| crystal | space group | system | method | remark | result | experimental value |
|---|---|---|---|---|---|---|
| MoS₆TaV | P3m1 | - | HSE06+D3(BJ) | - | density of states within about 0.2 eV of the Fermi level 0.198 states/eV per atom; spin polarisation near the Fermi level 9.71 %; largest spin moment on one atom 1.244 μB | - |
| PtPd2Cu | P4/mmm | - | WC | - | density of states within about 0.2 eV of the Fermi level 0.951 states/eV per atom; mean Fermi velocity 3.914 10⁵ m/s | - |
| Ag₂Mn | P4/nmm | on the lattice of TiAg2 | OFR2 | - | density of states within about 0.2 eV of the Fermi level 0.414 states/eV per atom; spin polarisation near the Fermi level -19.31 %; largest spin moment on one atom 3.596 μB | - |
| CoPt | P4/nmm | on the lattice of RuPt | HSE06 | doubtful: the cell isn't fully relaxed | density of states within about 0.2 eV of the Fermi level 0.341 states/eV per atom; spin polarisation near the Fermi level -17.64 %; largest spin moment on one atom 2.328 μB | unstrained CoPt (CuAuI type, P4/mmm): ordered moment = 1.6 μB (for Co, atomically ordered) |
| SeTeTi | P3m1 | - | rVV10 | - | density of states within about 0.2 eV of the Fermi level 0.451 states/eV per atom; mean Fermi velocity 3.088 10⁵ m/s | - |
| Zr2Se | P-3m1 | on the lattice of Zr2S | HSE06 | - | density of states within about 0.2 eV of the Fermi level 0.245 states/eV per atom; mean Fermi velocity 4.125 10⁵ m/s | - |
| yuanjiangite (AuSn) | - | - | HSE06 | - | density of states within about 0.2 eV of the Fermi level 0.305 states/eV per atom; mean Fermi velocity 12.60 10⁵ m/s | - |
| AlLa₄Mg | P4/mmm | - | GGA-PBEsol | doubtful | density of states within about 0.2 eV of the Fermi level 1.261 states/eV per atom | - |
| Mg₂Pd₂Sn | Immm | - | HISS | - | density of states within about 0.2 eV of the Fermi level 0.298 states/eV per atom | - |
| BaCuSn₃ | I4mm | +1% biaxial strain in the (100) plane | WC | - | density of states within about 0.2 eV of the Fermi level 0.280 states/eV per atom | - |
| GaMgPdRh | F-43m | - | HSE06 | - | density of states within about 0.2 eV of the Fermi level 0.297 states/eV per atom; mean Fermi velocity 6.762 10⁵ m/s | - |
| Al₂CY₆ | Fm-3m | on the lattice of Y6Al2O | HSEsol | doubtful: the average over energy may be far from the value at the Fermi level itself, and can even change the other way | density of states within about 0.2 eV of the Fermi level 0.537 states/eV per atom | - |
| IrLaNi | Imma | - | BLYP | - | density of states within about 0.2 eV of the Fermi level 0.681 states/eV per atom | - |
| CoNiW₂ | Pmm2 | - | r²SCAN | - | density of states within about 0.2 eV of the Fermi level 0.650 states/eV per atom; mean Fermi velocity 4.086 10⁵ m/s | - |
| Ir₂Mg₃RhSn₃ | P-62m | on the lattice of Mg3Ir2RhGa3 | HSE12s+SOC | - | density of states within about 0.2 eV of the Fermi level 0.300 states/eV per atom | - |
| BiPb₂Sr | P4/mmm | -0.8% biaxial strain in the (110) plane | OFR2 | - | density of states within about 0.2 eV of the Fermi level 0.578 states/eV per atom; mean Fermi velocity 6.106 10⁵ m/s; energy relative to the unstrained cell 1.317 meV/atom; mean in-plane stress, positive in tension -0.619 GPa | - |